Simulation summary

| formula | symmetry | case | functional | mean NN distance [Å] | slab thickness between the outermost nuclei [Å] | shortest nearest-neighbor distance [Å] |
|---|---|---|---|---|---|---|
| (10-10) dhcp potassium metal surface | P6_3/mmc | 12.2 Å film | DFT (PBE) | 4.616 | 10.44 | 4.613 |